First-principles data

When Ga$_{3}$P$_{2}$As (space group Cc, no. 9) is calculated with PET-OMat-S (machine-learned potential), the volume is 21.8 Å^3/atom.
When corundum-type In2O3 (space group R-3c) (+3% shear strain between [1-100] and [0001]) is calculated with r²SCAN+D3(BJ), the frequency of the lowest Γ-point optical mode (negative values denote imaginary frequencies) is 127.9 1/cm, the ⟨ε$_{∞}$⟩ is 4.447 and the isotropically averaged refractive index n(λ → ∞) is 2.109. In experiments on unstrained In2O3 (Ia-3), the electronic permittivity is 3.95 and the refractive index is 1.95 (at 1250 nm).
We ran LDA on NbSeTe (space group P$\bar{3}$m1, no. 164) and found that its E$_{form}$ is -0.65 eV atom⁻¹.
We ran PBEsol on TiZrN$_{2}$O (space group Cm, no. 8) (+1.6% uniaxial strain along [100]) and found that its unit-cell edge length a is 13.33 Å, its unit-cell parameter b is 3.159 Å, its unit-cell edge length c is 7.940 Å, its theoretical density is 5.590 g/cc, its mean nearest-neighbour distance is 2.035 Å and its shortest Zr–neighbor distance in the first coordination shell is 2.087 Å.
We ran LAK on Mg$_{4}$CaBaAs$_{4}$ (space group P2/m, no. 10) and found that its E$_{form}$ is -1.00 eV atom⁻¹.
We ran PBEsol on PbGeSi$_{2}$O$_{8}$ (space group C2, no. 5) (remark: doubtful) and found that its hole effective mass (harmonic mean over directions) is 4.401 m₀.
We ran PBE+D3(BJ) on WS3 (space group P4/nmm) (at 4.5 GPa) and found that its volume is 25.0 Å^3/atom.
We ran WC on NiFeB (space group Ima2, no. 46) (+2.4% uniaxial strain along [010]) and found that its magnetization M is 0.70 μB per atom.
We ran PBEsol on orthorhombic Ca$_{2}$Si (-1% uniaxial strain along [010]) (remark: doubtful: the gap is so narrow that the bands may be inverted) and found that its CBM effective mass is 0.20 m₀.
When AlRuLa$_{2}$O$_{6}$ (space group P4/mmm, no. 123) (at 4.5 GPa) is calculated with PBEsol, the D(E) averaged from about 0.2 eV below to about 0.2 eV above E$_{F}$ is 0.347 states/eV per atom, the degree of spin polarisation around E$_{F}$ is -2.51 % and the highest spin magnetic moment among all atomic sites is 0.080 μB.
We ran PET-OMat-S (machine-learned potential) on Mo3Ru3Al5 (space group Cm) (+2.4% biaxial strain in the (001) plane) and found that its elastic strain energy is 9.499 meV/atom and its half-trace of the in-plane stress tensor (compression negative) is 3.682 GPa.
We ran PBEsol on spinel Ni$_{2}$GeO$_{4}$ (spins ferromagnetic) and found that its volume is 9.8 Å^3/atom.
We ran PBE on VCo2AlO6 (space group R3) (remark: doubtful) and found that its D(E) averaged from about 0.2 eV below to about 0.2 eV above E$_{F}$ is 0.283 states/eV per atom, its degree of spin polarisation around E$_{F}$ is -92.29 % and its highest spin magnetic moment among all atomic sites is 2.327 μB.
We ran optB88-vdW on a two-dimensional crystal of TiSeTe (on the lattice of ZrSeTe) (remark: doubtful) and found that its conduction band minimum below the vacuum level is 4.54 eV.
When GeSi$_{2}$O$_{6}$ (space group C222, no. 21) (-1.5% uniaxial strain along [001]) is calculated with PET-OMAD-S+D3(BJ) (machine-learned potential), the elastic strain energy is 0.731 meV/atom and the stress along the uniaxial loading direction (positive for tension) is -1.055 GPa.
When ThCN (space group C2/m, no. 12) is calculated with r2SCAN, the static k value is 19.5.
When Ge$_{3}$Si$_{7}$ (space group Cm, no. 8) (-2.4% uniaxial strain along [010], other dimensions held) is calculated with PBE, the elastic strain energy is 6.579 meV/atom and the stress along the uniaxial loading direction (positive for tension) is -4.194 GPa.
We ran PBE+U on Nb$_{2}$Mn$_{3}$O$_{8}$ (space group C2/c, no. 15) and found that its volume is 13.6 Å^3/atom.
When PtTi$_{3}$Ge$_{4}$ (space group Pm, no. 6) is calculated with PBE, the D(E) averaged from about 0.2 eV below to about 0.2 eV above E$_{F}$ is 0.525 states/eV per atom.
We ran PET-OMAD-S (machine-learned potential) on Sn$_{3}$TiS$_{4}$Se$_{4}$ (space group Cm, no. 8) (+1.5% uniaxial strain along [100]) and found that its volume is 23.9 Å^3/atom.
We ran PBEsol on PbSi5N8 (space group R-3m) and found that its CBM effective mass is 0.29 m₀.
When FeCu$_{2}$GeTe$_{4}$ (space group I$\bar{4}$2m, no. 121) (at 4 GPa) is calculated with PBEsol, the volume is 24.6 Å^3/atom.
We ran PET-OMat-S (machine-learned potential) on ZrMoN2 (space group P-6m2) and found that its volume is 12.9 Å^3/atom.
When In$_{2}$B$_{2}$N$_{3}$P (space group Amm2, no. 38) is calculated with PET-OMAD-S (machine-learned potential) (remark: doubtful: it relaxed to a cell whose proportions differ from the given one's by over 8%), the frequency of the lowest Γ-point optical mode (negative values denote imaginary frequencies) is -372.5 1/cm.